| Formula | Space group | Theory | Result |
|---|---|---|---|
| orthorhombic Sc6MgCu5 | #65 | DFT-r2SCAN | mean Sc Bader volume 12.4 Å³; mean Mg Bader volume 8.8 Å³; mean Cu Bader volume 26.1 Å³ |
| monoclinic Ca6O5F | #12 | DFT-r2SCAN | mean Ca Bader volume 12.1 Å³; mean O Bader volume 15.9 Å³; mean F Bader volume 14.0 Å³ |
| C15H17BrO3S | P-1 | r2SCAN+rVV10 | mean C Bader volume 9.4 Å³; mean H Bader volume 6.6 Å³; mean O Bader volume 17.0 Å³; mean S Bader volume 6.8 Å³; mean Br Bader volume 35.2 Å³ |
| CoPd3 | R-3m | DFT-r2SCAN | mean Co Bader volume 11.2 Å³; mean Pd Bader volume 15.0 Å³ |
| tetragonal Ca2Rh3IrGe4 | #115 | DFT-r2SCAN | mean Ca Bader volume 13.4 Å³; mean Rh Bader volume 19.5 Å³; mean Ir Bader volume 22.2 Å³; mean Ge Bader volume 17.9 Å³ |
| orthorhombic Hf2ZrRh4Si4 | #71 | DFT-r2SCAN | mean Hf Bader volume 12.8 Å³; mean Zr Bader volume 14.6 Å³; mean Rh Bader volume 18.0 Å³; mean Si Bader volume 14.4 Å³ |
| MgZr3Zn4 | I4/mmm | DFT-r2SCAN | mean Mg Bader volume 6.0 Å³; mean Zr Bader volume 17.0 Å³; mean Zn Bader volume 21.5 Å³ |
| beta-NdIr2Si2 | - | DFT-r2SCAN | mean Nd Bader volume 17.7 Å³; mean Ir Bader volume 23.0 Å³; mean Si Bader volume 11.1 Å³ |
| trigonal ZrTaAlC | #164 | DFT-r2SCAN | mean Zr Bader volume 14.0 Å³; mean Ta Bader volume 15.9 Å³; mean Al Bader volume 20.5 Å³; mean C Bader volume 12.4 Å³ |
| Mg2(SO3)(SO4) | P-1 | DFT-r2SCAN | mean Mg Bader volume 5.1 Å³; mean S Bader volume 7.7 Å³; mean O Bader volume 16.4 Å³ |
| Ni6ZnGe | P-6m2 | DFT-r2SCAN | mean Ni Bader volume 10.9 Å³; mean Zn Bader volume 10.5 Å³; mean Ge Bader volume 12.6 Å³ |
| Hg4SiSe6 | Cc | r2SCAN+rVV10 | mean Hg Bader volume 25.0 Å³; mean Si Bader volume 7.8 Å³; mean Se Bader volume 30.2 Å³ |
| orthorhombic W3FeB3 | #63 | DFT-r2SCAN | mean W Bader volume 12.8 Å³; mean Fe Bader volume 9.6 Å³; mean B Bader volume 8.1 Å³ |
| Ca2MnVO6 | P-1 | r2SCAN+U | mean Ca Bader volume 11.1 Å³; mean Mn Bader volume 7.6 Å³; mean V Bader volume 6.1 Å³; mean O Bader volume 12.1 Å³ |
| trigonal SrScRuO6 | #149 | DFT-r2SCAN | mean Sr Bader volume 17.7 Å³; mean Sc Bader volume 8.3 Å³; mean Ru Bader volume 8.9 Å³; mean O Bader volume 15.4 Å³ |
| orthorhombic Ag5PSe4Cl2 | #38 | DFT-r2SCAN | mean Ag Bader volume 21.2 Å³; mean P Bader volume 15.3 Å³; mean Se Bader volume 27.4 Å³; mean Cl Bader volume 26.2 Å³ |
| CoBO3 | P-1 | r2SCAN+U | mean Co Bader volume 9.1 Å³; mean B Bader volume 1.6 Å³; mean O Bader volume 15.5 Å³ |
| RuCuGa2 | P4/mmm | DFT-r2SCAN | mean Ru Bader volume 16.6 Å³; mean Cu Bader volume 12.5 Å³; mean Ga Bader volume 12.2 Å³ |
| orthorhombic TaCrSi2 | #55 | DFT-r2SCAN | mean Ta Bader volume 14.0 Å³; mean Cr Bader volume 10.4 Å³; mean Si Bader volume 15.0 Å³ |
| triclinic YbCdP2O7 | #2 | DFT-r2SCAN | mean Yb Bader volume 14.6 Å³; mean Cd Bader volume 14.8 Å³; mean P Bader volume 2.8 Å³; mean O Bader volume 14.2 Å³ |
| tetragonal Ba11P10 | #139 | r2SCAN+rVV10 | mean Ba Bader volume 28.1 Å³; mean P Bader volume 33.8 Å³ |
| triclinic BaYMgNbO6 | #1 | DFT-r2SCAN | mean Ba Bader volume 20.5 Å³; mean Y Bader volume 13.3 Å³; mean Mg Bader volume 4.7 Å³; mean Nb Bader volume 8.9 Å³; mean O Bader volume 13.4 Å³ |
| tetragonal Y2Pd3AgGe4 | #115 | DFT-r2SCAN | mean Y Bader volume 16.3 Å³; mean Pd Bader volume 20.7 Å³; mean Ag Bader volume 18.9 Å³; mean Ge Bader volume 18.2 Å³ |
| monoclinic SrCuZnF6 | #5 | r2SCAN+U | mean Sr Bader volume 17.7 Å³; mean Cu Bader volume 8.7 Å³; mean Zn Bader volume 8.5 Å³; mean F Bader volume 15.3 Å³ |